DFT results

We ran PBEsol on silicon at the aluminum position (SiAl) (site 2 of 2) in ordered AlAs₀.₅Sb₀.₅ in P2 (1 in 12) and found that its substitution energy is 1.46 eV.
We ran PET-OMAD-S (machine-learned potential) on Bi substituting for Ge (next to 2 Ge, 2 Ni and 4 Pd) in PdNiGeSi in Pm (1 in 8) and found that its substitution energy is 1.35 eV.
When cobalt at the nickel position (CoNi) in nickel monoaluminide in R3̄m (1 in 16) is calculated with r2SCAN, the substitution energy is 0.64 eV.
We ran PBE on lead at the zirconium position (PbZr) in cubic zirconium nitride (1 in 16) (remark: doubtful: it includes the strain energy of another functional's geometry) and found that its substitution energy is 6.97 eV.
When S substituting for N (site 4 of 4) in AlGa3N4 in P3m1 (1 in 16) is calculated with r2SCAN+D3(BJ), the substitution energy is 2.90 eV.
We ran RPBE on germanium at the gallium position (GeGa) (site 2 of 2) in AlGa₂InO₆ in R3 (1 in 8) (remark: doubtful: it includes the strain energy of another functional's geometry) and found that its substitution energy is 1.79 eV.
We ran PBE+D3 on gallium at the zinc position (GaZn) (site 4 of 4) in Zn₄CdMgO₆ in P3m1 (1 in 12) (remark: doubtful: it includes the strain energy of another functional's geometry) and found that its substitution energy is -1.22 eV.
When bismuth at the germanium position (BiGe) in GeSi₂ in P3̄m1 (under +1% of biaxial strain in the (0001) plane ({111} on the underlying cubic axes), 1 in 8) is calculated with SevenNet-0 (machine-learned potential), the substitution energy is 1.16 eV.
When nitrogen at the carbon position (NC) (site 5 of 5) in silicon carbide in P3m1 (1 in 20) is calculated with PBE, the substitution energy is 0.06 eV.
We ran PET-OMat-S (machine-learned potential) on As substituting for Sn in half-Heusler ScAuSn in F-43m (1 in 8) and found that its substitution energy is 0.47 eV.
We ran rSCAN on fluorine at the oxygen position (FO) in plattnerite (lead dioxide) (1 in 16) (remark: doubtful: it includes the strain energy of another functional's geometry) and found that its substitution energy is -2.29 eV.
When silicon at the antimony position (SiSb) in In₄PAs₂Sb in R3m (1 in 4) is calculated with r2SCAN (remark: doubtful), the substitution energy is 0.92 eV.
When fluorine at the oxygen position (FO) in zirconia in P4₂/nmc (1 in 16) is calculated with PBEsol, the substitution energy is 1.62 eV.
We ran PBE on silicon at the antimony position (SiSb) in ordered InSb₀.₂₅P₀.₇₅ in P4̄3m (1 in 4) (remark: doubtful: it includes the strain energy of another functional's geometry) and found that its substitution energy is 0.97 eV.
When molybdenum at the hafnium position (MoHf) in Hf₂Al₄C₅ in C2/m (1 in 6) is calculated with vdW-DF-cx (remark: doubtful: it includes the strain energy of another functional's geometry), the substitution energy is 2.40 eV.
When germanium at the gallium position (GeGa) in Ga₂Al₂SiO₈ in C2/m (1 in 4) is calculated with PET-MAD-S 1.6 (machine-learned potential), the substitution energy is 2.52 eV.
When Pd substituting for Cu (12-fold site) in Cu2Sb in P4/nmm (1 in 16) is calculated with PBE, the substitution energy is -0.77 eV.
When molybdenum at the zirconium position (MoZr) in ZrHf₂CN₂ in I4/mmm (1 in 5) is calculated with LDA (remark: doubtful: it includes the strain energy of another functional's geometry), the substitution energy is 2.21 eV.
We ran PBE+D3(BJ) on Ti substituting for Sb (site 2 of 4) in Sb4S5Se in P1 (1 in 12) and found that its substitution energy is -2.30 eV.
When cadmium at the aluminum position (CdAl) in AlGaNAs in P3m1 (under -1% of biaxial strain in the (0001) plane (on the ordered crystal's own axes), 1 in 9) is calculated with SevenNet-0 (machine-learned potential), the substitution energy is 1.56 eV.
We ran r2SCAN on indium at the hafnium position (InHf) (site 1 of 2) in ordered Hf₀.₇₅Zr₀.₂₅O₂ in Pmm2 (1 in 6) (remark: doubtful: it includes the strain energy of another functional's geometry) and found that its substitution energy is 8.33 eV.
We ran PBE on chlorine at the sulfur position (ClS) in potassium sulfide in Fm3̄m (1 in 8) and found that its substitution energy is 0.06 eV.
We ran PBE on zirconium at the scandium position (ZrSc) in cubic scandium nitride (1 in 16) and found that its substitution energy is -0.32 eV.
When platinum at the cobalt position (PtCo) (site 2 of 2) in NiCo₃Si₈ in Pmmm (1 in 6) is calculated with LDA, the substitution energy is 0.43 eV.
When lanthanum at the magnesium position (LaMg) in ordered Mg₀.₅Zn₀.₅O in P4̄m2 (under +2% of biaxial strain in the (001) plane, 1 in 8) is calculated with SevenNet-0+D3(BJ) (machine-learned potential), the substitution energy is -0.10 eV.
We ran PET-OMat-S (machine-learned potential) on V substituting for Hg (next to 4 Te) in Hg3STe2 in P3m1 (1 in 12) and found that its substitution energy is 0.43 eV.
When arsenic at the phosphorus position (AsP) in beta-lithium phosphate (1 in 4) is calculated with PBE, the substitution energy is 3.98 eV.
We ran RPBE on Pb substituting for Al (next to 1 Ag and 4 Al) in La2AuAgAl6 in Cmm2 (1 in 18) (remark: doubtful: it includes the strain energy of another functional's geometry) and found that its substitution energy is 0.95 eV.
We ran PET-OMat-S (machine-learned potential) on sulfur at the nitrogen position (SN) in rock-salt hafnium nitride (1 in 16) and found that its substitution energy is 2.88 eV.
We ran PBE on cadmium at the aluminum position (CdAl) in Al₂InSc₂N₅ in R3̄m (1 in 8) and found that its substitution energy is 5.12 eV.
When Sn substituting for Al (site 1 of 3) in GaAl2P3 in C222 (1 in 8) is calculated with PET-MAD-S 1.6 (machine-learned potential), the substitution energy is 1.59 eV.
When aluminum at the cadmium position (AlCd) in HCdOCl in P6₃mc (1 in 8) is calculated with PBE+D3 (remark: doubtful: it includes the strain energy of another functional's geometry), the substitution energy is -1.62 eV.